compound	symmetry	theory	result
BaNiB2O5	P1	r2SCAN+U	magnetic moment per atom 0.00 Bohr magnetons per atom
Np2Ti2O5S2	I4/mmm	r²SCAN	nearest-neighbour Ti–O distance 1.80 Å; nearest-neighbour Np–O distance 2.48 Å; nearest-neighbour Np–S distance 2.87 Å